First-principles data

Compound, Symmetry, Functional, Formation energy per atom [eV per atom], experiment
trigonal CsBi(SO4)2, P-3, r²SCAN, -1.7, -
rhombohedral caesium germanium chloride, -, r²SCAN, -1.5, -
cubic Dy3Au8In5, Pm-3m, GGA-PBE, -0.6, -
1T-ZrSe2, P-3m1, r2SCAN+D4, -1.6, -
monoclinic LiAsO3 (lithium metaarsenate), C2/c, HSE06, -1.6, -
trigonal LuTeCl, P3m1, r2SCAN+rVV10, -1.9, -
orthorhombic PdVO3, Cmcm, r²SCAN, -1.5, -
Ba2CoF6, I4/mmm, r2SCAN+U, -3.6, -
trigonal Co2GeSi2, P-3m1, r²SCAN, -0.2, -
Sr3(AsO4)2, R-3m, r²SCAN, -2.5, "formation enthalpy -800.7 kcal/mol (single crystal, 298 K)"
rhombohedral CuNbO3, R3c, r²SCAN, -2.1, -
orthorhombic Mg2MoO4, Cmmm, r2SCAN+U, -2.5, -